{"formula": "α-cristobalite SiO₂(101) surface with a single-silanol density of 4.9 nm⁻²", "case": "reaction O-Co(iPr-amd)* + H2O → O-Co(OH)* + HiPr-amd (co-reactant's ligand exchange; following O-H* + Co(iPr-amd)2 → O-Co(iPr-amd)* + HiPr-amd; the grafted Co is bonded to one O and one OH of the surface; iPr-amd = N,N'-diisopropylacetamidinato), in-plane supercell area 1.63 nm²", "xc": "transition-state theory on ωB97M-V//r²SCAN+rVV10", "remark": "r2SCAN+rVV10 missed its lab check on barriers; a lower path may exist; the products lie above the transition state; the reference surface isn't in its lowest form; the reference surface relaxed to a lower form", "log10 of the rate constant in s⁻¹ from the adsorbed state at 100 °C": 10.1, "log10 of the rate constant in s⁻¹ from the adsorbed state at 200 °C": 10.7, "log10 of the rate constant in s⁻¹ from the adsorbed state at 300 °C": 11.0, "log10 of the rate constant in s⁻¹ from the adsorbed state at 400 °C": 11.3}